Calculated properties

CuAu2Pd2 [C2/m] by BEEF-vdW (remark: doubtful: the average over energy may be far from the value at the Fermi level itself, and can even change the other way) → DOS near EF (about ±0.4 eV) 0.458 states/eV per atom
Sn2Ag5Au5 [C2/m], Ga dopant on a Sn site (GaSn), 1 in every 6 substituted by SOGGA11 → DOS near EF (about ±0.4 eV) 0.293 states/eV per atom
Th2Zn17-type Fe17Y2N3, neutral Fe-site vacancy (VFe) (site 3 of 4), supercell of 44 atoms by r2SCAN+rVV10 → DOS near EF (about ±0.4 eV) 0.518 states/eV per atom, spin polarization near the Fermi level -25.59 %, total spin moment per cell 86.24 μ_B, largest local magnetic moment (spin contribution) 3.019 μ_B
Mo2V9 [C2/m] by HISS → DOS near EF (about ±0.4 eV) 0.994 states/eV per atom
Cr2V3 [I4/mmm], Cu dopant on a Cr site (Cu_Cr), 1 in every 10 substituted by HSE12 → DOS near EF (about ±0.4 eV) 0.601 states/eV per atom
V2Ta3N5 [P-6m2] by SG4 → DOS near EF (about ±0.4 eV) 0.133 states/eV per atom
Ag3AsO4 [P-43n], Sc dopant on an As site (ScAs), 1 in every 4 substituted by vdW-DF3-opt1 → DOS near EF (about ±0.4 eV) 0.416 states/eV per atom
Co2Sb3 [R-3c], neutral Sb self-interstitial (Sb_i), supercell of 30 atoms by HSE (remark: doubtful: the average over energy may be far from the value at the Fermi level itself, and can even change the other way) → DOS near EF (about ±0.4 eV) 0.410 states/eV per atom
AlPtHf [P-62c] by HSE → DOS near EF (about ±0.4 eV) 0.282 states/eV per atom
Pt2PuSi2 [P4/nmm], Ga dopant on a Si site (GaSi) (4-fold site), 25% Ga-doped by HSE (remark: not the ground state) → DOS near EF (about ±0.4 eV) 0.416 states/eV per atom, spin polarization near the Fermi level 2.39 %, total spin moment per cell 10.69 μ_B, largest local magnetic moment (spin contribution) 4.918 μ_B
Sc5O2 [P-1], neutral O-site vacancy (VO), supercell of 28 atoms by DFT-LDA → DOS near EF (about ±0.4 eV) 1.147 states/eV per atom
Al4AgTi3 [P2/m] by HSE → DOS near EF (about ±0.4 eV) 0.518 states/eV per atom
Pt3Mg5 [P-1], neutral Mg-site vacancy (VMg) (site 3 of 3), supercell of 32 atoms by HISS → DOS near EF (about ±0.4 eV) 0.269 states/eV per atom
Rh3Ti5 [P63/mcm] by HSE → DOS near EF (about ±0.4 eV) 0.838 states/eV per atom
rock-salt HfN, Pd dopant on a Hf site (PdHf), 1 in every 16 substituted by r2SCAN+SOC → DOS near EF (about ±0.4 eV) 0.280 states/eV per atom
Mo2HfN3 [P6322], neutral O interstitial (O_i), supercell of 36 atoms by OFR2 → DOS near EF (about ±0.4 eV) 0.338 states/eV per atom
ordered Sn0.75Si1.25GeC [Cm] by r²SCAN → DOS near EF (about ±0.4 eV) 0.064 states/eV per atom, alloy formation enthalpy from the Pmc21 parent compounds Si2CGe and Sn2CGe -28.07 meV atom⁻¹
Pt12WMg3 [P4/mmm], Ca dopant on a Mg site (CaMg) (site 1 of 2), 1 in every 6 substituted by HSE → DOS near EF (about ±0.4 eV) 0.503 states/eV per atom
Ag7Pd2 [P-31m], In dopant on an Ag site (InAg) (next to 10 Ag and 2 Pd), 1 in every 21 substituted by GGA-PBEsol (remark: doubtful) → DOS near EF (about ±0.4 eV) 0.390 states/eV per atom
Al2Pt3La [P6/mmm], Sn dopant on an Al site (SnAl), 1 in every 12 substituted by HSE → DOS near EF (about ±0.4 eV) 0.299 states/eV per atom
Ni2SrSi [Pmmn], neutral Ni-site vacancy (VNi), supercell of 32 atoms by WC → DOS near EF (about ±0.4 eV) 0.500 states/eV per atom
In6YCa [P4/mmm], Hf dopant on an Y site (HfY), 1 in every 4 substituted by r²SCAN → DOS near EF (about ±0.4 eV) 0.430 states/eV per atom
AuCu5Sn5Bi [P1], neutral Au interstitial, 24-atom cell by r²SCAN → DOS near EF (about ±0.4 eV) 0.333 states/eV per atom
CaRuPtSi2 [I-4m2], Ge substituting for Si, 1 in 10 by rMS-RPBEl → DOS near EF (about ±0.4 eV) 0.331 states/eV per atom
Al9CuMo2 [P312], neutral Cu on the Mo site (CuMo) (next to 9 Al and 3 Cu), supercell of 36 atoms by HSE → DOS near EF (about ±0.4 eV) 0.242 states/eV per atom
orthorhombic CuLa2O4, F dopant on an O site (FO) (6-fold site), 1 in every 16 substituted by GGA-PBEsol → DOS near EF (about ±0.4 eV) 0.122 states/eV per atom
RuCrTa2 [Fm-3m], Mn dopant on a Ru site (MnRu), 1 in every 8 substituted by r²SCAN → DOS near EF (about ±0.4 eV) 0.370 states/eV per atom
AlPtZr [P-62c] by mBEEF → DOS near EF (about ±0.4 eV) 0.448 states/eV per atom
ordered Na0.5Li0.5RaAgAs2 [C222] by r²SCAN → DOS near EF (about ±0.4 eV) 0.159 states/eV per atom, polycrystalline shear modulus in the Voigt-Reuss-Hill approximation 30.35 GPa, polycrystalline Young's modulus (Hill) 75.13 GPa, alloy formation enthalpy from the I-4m2 parent compounds LiRaAgAs2 and NaRaAgAs2 0.079 meV atom⁻¹, ν (Hill average) 0.238, isotropic aggregate VP 3.620 km/s
Hf8C3N3S2 [P-3m1] by DFT-LDA → DOS near EF (about ±0.4 eV) 0.286 states/eV per atom
WYC2 [Pnma], S dopant on a C site (SC) (next to 2 W), 1 in every 16 substituted by r2SCAN+SOC → DOS near EF (about ±0.4 eV) 0.297 states/eV per atom
Al3Co4Hf [P4/mmm], Zr dopant on a Hf site (ZrHf), 1 in every 4 substituted by BEEF-vdW → DOS near EF (about ±0.4 eV) 0.521 states/eV per atom, spin polarization near the Fermi level 26.02 %, total spin moment per cell 4.598 μ_B, largest local magnetic moment (spin contribution) 0.353 μ_B